First-principles data

ωB97M-V//ωB97X-D3(BJ) gives gaseous Cu(dmae)2⁺ (cation of: bis(2-dimethylaminoethoxo)copper) a ground-state spin multiplicity (2S + 1) of 1.